## Zr3GeO8 (I-42m)
r2SCAN results
shear modulus μ: 64.9 GPa
elastic modulus (E): 177 GPa

## Si2Te (Pmmn)
r²SCAN+rVV10 results
shear modulus μ: 30 GPa
elastic modulus (E): 72 GPa

## Ti6CN (P-31c)
PBEsol results
shear modulus μ: 56 GPa
elastic modulus (E): 151 GPa

## Ti2TaC2 (C2/m)
r2SCAN results
shear modulus μ: 134 GPa
elastic modulus (E): 334 GPa

## Sr3Ta4O12F2 (R-3m)
r2SCAN results
shear modulus μ: 98 GPa
elastic modulus (E): 240 GPa

## PdZn4 (I4/m)
r2SCAN results
shear modulus μ: 43 GPa
elastic modulus (E): 115 GPa

## Zr3Cu4Si2 (P-62m)
r2SCAN results
shear modulus μ: 84 GPa
elastic modulus (E): 212 GPa

## ordered Hg0.8Cd0.2Se (I-4m2)
r²SCAN+rVV10 results
shear modulus μ: 13 GPa
elastic modulus (E): 35 GPa

## AgSbTe (Pnma)
r²SCAN+rVV10 results
shear modulus μ: 9 GPa
elastic modulus (E): 26 GPa

## TlAgTe2 (P4/nmm)
r2SCAN results
shear modulus μ: 10 GPa
elastic modulus (E): 28 GPa

## LiNiVO4 (P4122)
r²SCAN+U results
shear modulus μ: 73 GPa
elastic modulus (E): 185 GPa

## ordered ZnSe0.8S0.2 (I-4)
r2SCAN results
shear modulus μ: 31 GPa
elastic modulus (E): 81 GPa

## MnBO3 (C2/c)
r2SCAN results
shear modulus μ: 80 GPa
elastic modulus (E): 206 GPa

## Ag16Hg7PdGe8S32 (P1)
r2SCAN results
shear modulus μ: 15 GPa
elastic modulus (E): 41 GPa

## pseudowollastonite-type strontium germanate (C2/c)
r2SCAN results
shear modulus μ: 38 GPa
elastic modulus (E): 97 GPa

## DyPtAl (Pnma)
r2SCAN results
shear modulus μ: 40 GPa
elastic modulus (E): 108 GPa